Computed values

[r²SCAN+rVV10] AlN (wurtzite), Mg content 8.33% and Hf content 8.33% of cation sites, stress-free, one quasi-random Al40Mg4Hf4N48 cell, single domain (remark: not checked against measurements): second-order elastic constant C11 = 358 GPa, second-order elastic constant C12 = 142 GPa, second-order elastic constant C13 = 117 GPa, second-order elastic constant C33 = 305 GPa, second-order elastic constant C44 = 110 GPa
[LDA] polar orthorhombic (Pca21) HfO2 with Gd on 6.25% of the cation sites and Nb on 6.25% of the cation sites, stress-free, one quasi-random Hf28Gd2Nb2O64 cell, single domain, axis 1 the long one and 3 along the polarization as counted from fluorite (remark: not checked against measurements): second-order elastic constant C11 = 411 GPa, second-order elastic constant C22 = 407 GPa, second-order elastic constant C33 = 386 GPa, second-order elastic constant C23 = 138 GPa, second-order elastic constant C13 = 132 GPa, second-order elastic constant C12 = 167 GPa
[LDA] HfO2:Al (Pca2₁, 6.25% cation-site substitution, 1.56% of O sites vacant for charge balance), (111) film at +1% biaxial strain, one quasi-random Hf30Al2O63 cell, single domain, axis 1 the long one and 3 along the polarization as counted from fluorite (remark: not checked against measurements): second-order elastic constant C11 = 349 GPa, second-order elastic constant C22 = 392 GPa, second-order elastic constant C33 = 400 GPa, second-order elastic constant C23 = 134 GPa, second-order elastic constant C13 = 107 GPa, second-order elastic constant C12 = 135 GPa
[HSE06] AlN (wurtzite), Zn content 16.7% and Hf content 16.7% of cation sites, stress-free, one quasi-random Al32Zn8Hf8N48 cell, single domain (remark: not checked against measurements): second-order elastic constant C11 = 320 GPa, second-order elastic constant C12 = 142 GPa, second-order elastic constant C13 = 122 GPa, second-order elastic constant C33 = 259 GPa, second-order elastic constant C44 = 97 GPa
[r2SCAN] wurtzite AlN with Sr on 8.33% of the cation sites and Zr on 8.33% of the cation sites, stress-free, one quasi-random Al40Sr4Zr4N48 cell, single domain (remark: not checked against measurements): second-order elastic constant C11 = 313 GPa, second-order elastic constant C12 = 131 GPa, second-order elastic constant C13 = 110 GPa, second-order elastic constant C33 = 295 GPa, second-order elastic constant C44 = 94 GPa
[r²SCAN+rVV10] GaN (wurtzite), Ca content 8.33% and Ti content 8.33% of cation sites, (0001) film at +2% biaxial strain, one quasi-random Ga40Ca4Ti4N48 cell, single domain (remark: not checked against measurements): second-order elastic constant C11 = 278 GPa, second-order elastic constant C12 = 111 GPa, second-order elastic constant C13 = 99 GPa, second-order elastic constant C33 = 274 GPa, second-order elastic constant C44 = 86 GPa
[LDA] polar orthorhombic (Pca21) HfO2 with Dy on 12.5% of the cation sites and compensating vacancies on 3.12% of the O sites, stress-free, one quasi-random Hf28Dy4O62 cell, single domain, axis 1 the long one and 3 along the polarization as counted from fluorite (remark: not checked against measurements): second-order elastic constant C11 = 360 GPa, second-order elastic constant C22 = 394 GPa, second-order elastic constant C33 = 395 GPa, second-order elastic constant C23 = 141 GPa, second-order elastic constant C13 = 132 GPa, second-order elastic constant C12 = 161 GPa
[r²SCAN+rVV10] scandium-doped wurtzite AlN (50% of cation sites) with dopants filling consecutive basal planes in turn, stress-free, Al24Sc24N48 cell, single domain: second-order elastic constant C11 = 282 GPa, second-order elastic constant C12 = 120 GPa, second-order elastic constant C13 = 132 GPa, second-order elastic constant C33 = 226 GPa, second-order elastic constant C44 = 67 GPa